First-principles data

## [1-10] Σ3 asymmetric tilt GB of face-centered cubic Cu, boundary plane (7 7 -11)/(-5 -5 13)
r²SCAN results
remark: a lower structure may exist
shortest Cu-Cu distance: 2.39 Å